At the isotropic Eliashberg theory in PBEsol level, Sc$_{4}$ZrP$_{5}$ in P6$_{3}$/mmc shows a T$_{c}$ (isotropic Migdal–Eliashberg) of 1.2 K.
According to Boltzmann equation in the hybrid HSE06, PtSiS in Pbca has a coherence fraction κ$_{C}$/κ$_{L}$ at 300 K (HSE06, BTE) of 0.30 %, a ratio of maximum to minimum directional lattice thermal conductivity at 300 K from the Boltzmann transport equation with HSE06 of 2.09, a HSE06 Boltzmann-transport lattice thermal conductivity κ$_{l}$ along the poorest-conducting direction at 300 K of 21.10 W/(m K), an average phonon linewidth-to-frequency ratio at 300 K from the Boltzmann transport equation with HSE06 of 0.24 % and a directionally averaged HSE06 κ$_{L}$ at 300 K of 34.7 W/(m K).
At the r2SCANh level, trigonal ordered In0.5Ga0.5Al4BiSb4 in P3m1, #156 shows a volume per atom of 30 Å³/atom.
At the HSE06 level, Al$_{6}$Sb$_{4}$Te$_{3}$ in Imm2 shows a calculated band-gap energy of 1.5 eV.
At the r2SCAN, Reuss's bound at 300 K level, Eu$_{3}$Ag$_{2}$In$_{9}$ in Immm shows a B$_{R}$ (300 K, r2SCAN) of 45.4 GPa.
At the r2SCAN, from the optical spectrum level, MgTi$_{3}$N$_{4}$ in Pm-3m shows a plasma frequency of the Drude term of 5.62 eV.
At the DD-RSH-CAM with spin-orbit coupling level, tetragonal potassium mercury tin telluride K2HgSnTe4 in I-4, no. 82 shows a calculated band-gap energy of 1.8 eV.
At the r²SCAN level, C36 MgZn$_{2}$ shows a volume per atom of 16 Å³/atom.
According to r²SCAN, Nd$_{7}$ThB$_{48}$ in I4/mmm has a width of the transparency window above the lowest plasmon of 0.00 eV, a width of the spectral range with hyperbolic behavior of 0.00 eV, a C* of 27, a L* colour parameter of 45, a color coordinate a* of 15 and a b* component in CIE L*a*b* color space of -22.
According to r2SCAN+rVV10, NaCd2AlTe4 in Pmn21 has a magnetization M of 0.0 μ_B/atom.
According to r²SCAN, a (211)-oriented surface of Fe$_{8}$Co$_{7}$Cu in Pm-3m has an E$_{surf}$ of 2.8 J/m2.
At the r2SCAN+rVV10 level, NaBi$_{3}$ in P4/mmm shows a magnetization M of 0.0 μ_B/atom.
At the G₀W₀@r2SCAN level, ordered InAs$_{0.875}$P$_{0.125}$ in F-43m shows a p-type Fermi surface complexity factor N$_{v}$*K* from G0W0 of 1.7, a G0W0 hole effective mass along the lightest direction of 0.44 m_0, a G₀W₀ quasiparticle hole mass in the direction of largest mass of 0.44 m_0, an assured Fermi surface complexity factor for holes from G0W0 of 1.7 and an assured hole density-of-states effective mass (G0W0) of 0.62 m_0.
According to r2SCAN+rVV10, a (111)-oriented surface of ordered ZnSb$_{0.5}$As$_{0.5}$ in P2$_{1}$2$_{1}$2$_{1}$ has an E$_{surf}$ of 0.6 J/m2.
According to r²SCAN, LiInSi$_{2}$N$_{4}$ in I-4 has a volume per atom of 11 Å³/atom.
At the HSE06 level, Na3BSe3 in P63/m shows a calculated minimum direct band gap of 3.36 eV, a volumetric mass density of 2.85 g/cc and a formation energy ΔE$_{cp}$ relative to the most competing phases of 27 meV/atom.
According to r2SCAN+U, Sr2Pb2CePrCu3O10 in Cm has a Λ$_{50}$ (r2SCAN+U phonon BTE, 300 K) of 3.2 nm and a 4-phonon to total scattering rate ratio τ$_{4ph}$⁻¹/τ$_{tot}$⁻¹ for heat-carrying modes (phonon BTE, r2SCAN+U, 300 K) of 9.7 %.
At the r²SCAN level, ordered MoGe$_{0.75}$Si$_{0.25}$ in R3 shows a minimum over directions of the r2SCAN phonon-limited resistivity ρ at 300 K of 90.47 micro-ohm cm, a ratio of the largest to the smallest principal resistivity calculated with r2SCAN of 1.12, a phonon-limited resistivity at 77 K from the Ziman formula (r2SCAN) of 16.61 micro-ohm cm, a temperature coefficient of the phonon-limited resistivity at 300 K in r2SCAN of 0.356 % per K, a τ$_{Drude}$ (300 K, r2SCAN) of 3.9 fs and a plasma energy ħω_p (r2SCAN) of 3.68 eV.
At the r2SCAN+rVV10 level, a (100)-oriented surface of dysprosium disulfide in P2$_{1}$/c shows an E$_{surf}$ of 0.8 J/m2.
According to HSE06, Dy9S8F11 in C2/m (remark: 4f levels left out) has a calculated minimum direct band gap of 2.20 eV.
At the TASK level, LiZnAlS$_{3}$ in Cc shows a calculated direct–fundamental bandgap difference (TASK) of 0.13 eV.
At the r2SCAN+U level, Y2NiGeO6 in P21/c shows a bulk elastic modulus of 193 GPa.
At the r2SCAN+rVV10 level, molybdenum(VI) oxide in R3m shows a magnetization M of 0.0 μ_B/atom.
At the r²SCAN level, La$_{4}$Ni$_{5}$Cu$_{2}$ in P2/m shows a calculated band-gap energy of 0.0 eV.
According to r²SCAN, the (111) surface of Ni3Si in Pm-3m (no spin) has an E$_{surf}$ of 2.2 J/m2.
At the r2SCAN+rVV10 level, Sr3ThTl2Pb6 in P-3m1 shows a magnetization M of 0.0 μ_B/atom.
According to r2SCAN+U, NiPd$_{3}$O$_{6}$ in Pbam has a volume per atom of 11 Å³/atom.
At the r²SCAN level, wurtzite MgSe in P63mc shows an enthalpy of formation of -1.5 eV atom⁻¹. Experiment gives MgSe (rocksalt, Fm-3m) a formation enthalpy of -272.3 kJ/mol, or -1.411 eV/atom (298 K).
At the r²SCAN level, a (001)-oriented surface of CoAl(BO$_{3}$)$_{2}$ in P2$_{1}$/c (no spin) shows an E$_{surf}$ of 1.2 J/m2.
At the AMSET without the carriers' screening of phonons (r2SCAN's bands fitted to HSE06's, with spin-orbit coupling) level, CsInSb$_{4}$ in Pnma (temperature: 300, bands: hse06, carriers: electrons, doping: 19) shows an AMSET-calculated electron mobility μ$_{e}$ at 300 K of 267 cm2/V·s, an electron drift mobility along the second-best axis at T = 300 K from AMSET of 221 cm2/V·s, a ratio of POP to total scattering rate for electrons in the pristine crystal at T = 300 K of 90 %, an inverse electron lifetime due to polar phonons in the impurity-free crystal at 300 K of 29.4 per ps, an electron mobility at n = 10¹⁹ cm⁻³ and 300 K (AMSET) of 165 cm2/V·s and an electrical conductivity σ calculated with AMSET for 10¹⁹ cm⁻³ electron doping at 300 K of 265 S/cm.
At the Boltzmann equation in r2SCAN level, KLuMg$_{6}$Se$_{2}$S$_{6}$ in R-3m (temperature: 300) shows an average lattice thermal conductivity at 300 K from the Boltzmann transport equation with r2SCAN of 8.61 W/(m K), a lowest directional κ$_{L}$ at 300 K (r2SCAN) of 2.23 W/(m K), a maximum-to-minimum directional phonon thermal conductivity ratio at 300 K from the r²SCAN functional of 5.3, an average frequency-normalised phonon broadening at 300 K at the r2SCAN level of 0.9 % and a ratio of coherence conductivity κ$_{c}$ to total lattice thermal conductivity κ$_{L}$ at 300 K (BTE with the r2SCAN functional) of 2.42 %.
According to G₀W₀@r2SCAN, with spin-orbit coupling where it matters, averaged at 300 K, over all directions, ZnGe$_{2}$Se in Pmn2$_{1}$ has a G0W0 avg. electron mass m* of 0.13 m_0.